(310) ordered Hf₀.₈Ti₀.₂C surface (space group I4/m) by DFT-r2SCAN => E_vac − E_F 4.2 eV
LaMnCuP2 (space group I-4m2), (116) surface by DFT-r2SCAN => E_vac − E_F 3.8 eV
(101) HfZrIr surface (space group Fmmm) by DFT-r2SCAN => E_vac − E_F 3.9 eV
(100) EuO surface (space group Fm3̄m) by r²SCAN+rVV10 => E_vac − E_F 2.5 eV; vs expt.: EuO (Fm-3m): work function = 2 eV
(111) RuIn₂ surface (space group P4/mmm) by DFT-r2SCAN => E_vac − E_F 4.4 eV
Ba3InO (space group Pm-3m), (211) surface by DFT-r2SCAN => E_vac − E_F 2.2 eV
(102) YPd₂Si₂ surface (space group I4/mmm) by DFT-r2SCAN => E_vac − E_F 3.9 eV
(101̄1) Na₆PdPb₂ surface (space group R3̄m) by DFT-r2SCAN => E_vac − E_F 2.6 eV
SrMg5Ge2 (space group Immm), (130) surface by DFT-r2SCAN => E_vac − E_F 3.5 eV
(120) Ba₃ZnAl₄ surface (space group Pmmn) by DFT-r2SCAN => E_vac − E_F 1.8 eV
(011) Ho₆Ni₂Ga surface (space group Immm), non-spin-polarized by DFT-r2SCAN => E_vac − E_F 3.2 eV
(101̄3) CaAcIn surface (space group P6₃/mmc) by DFT-r2SCAN => E_vac − E_F 3.0 eV
(011) NaHgGe surface (space group P2₁/c) by DFT-r2SCAN => E_vac − E_F 3.0 eV
(110) Ca₃Bi₂O surface (space group Pbam) by DFT-r2SCAN => E_vac − E_F 2.6 eV
(112) W₂CuAl₅ surface (space group P4/mmm) by DFT-r2SCAN => E_vac − E_F 4.5 eV
Ti4CN2 (space group Cmcm), (001) surface by r²SCAN+rVV10 => E_vac − E_F 3.8 eV
TaW4 (space group R-3m), (11-20) surface by DFT-r2SCAN => E_vac − E_F 4.8 eV
(110) TiNbRu₂ surface (space group Fm3̄m) by r²SCAN+rVV10 => E_vac − E_F 4.6 eV
HfNi3 (space group Pmmn), (121) surface, no spin by r²SCAN+rVV10 => E_vac − E_F 4.5 eV
(001) Ca₂FeRuSi₂ surface (space group P4̄m2) by r²SCAN+rVV10 => E_vac − E_F 2.4 eV
(112̄0) IrSb surface (space group P6₃/mmc) by DFT-PBEsol => E_vac − E_F 4.9 eV
(101̄1) AlB2-type ZrB₂ surface by DFT (LDA) => E_vac − E_F 4.3 eV; vs expt.: ZrB2 (P6/mmm): work function = 3.6 eV (thermionic emission)
(112) orthorhombic BaNi₂P₄ surface, non-spin-polarized by DFT-r2SCAN => E_vac − E_F 3.9 eV
(021) Fe₃Ni surface (space group Cmmm) by DFT-r2SCAN => E_vac − E_F 4.4 eV
(110) L21 Co₂MnAl surface by DFT-r2SCAN => E_vac − E_F 4.7 eV
(100) Ca₂Ni₉Ga surface (space group Cmmm) by DFT-r2SCAN => E_vac − E_F 3.8 eV
(011) CeMoN₂ surface (space group Pnma) by DFT-r2SCAN => E_vac − E_F 1.8 eV
(110) Ir₅ZnGa₄ surface (space group P4/mmm) by DFT-r2SCAN => E_vac − E_F 5.0 eV
(111) Pt₄Si surface (space group P4/nmm) by DFT-r2SCAN => E_vac − E_F 5.2 eV
(111) C49 ZrSi₂ surface by DFT-PBEsol => E_vac − E_F 4.0 eV; vs expt.: ZrSi2 (Cmcm): work function = 4.1 eV
(111) Hf₂TaSi₂ surface (space group P4/mbm) by DFT-r2SCAN => E_vac − E_F 4.2 eV
(110) B32 LiGa surface by DFT-r2SCAN => E_vac − E_F 4.0 eV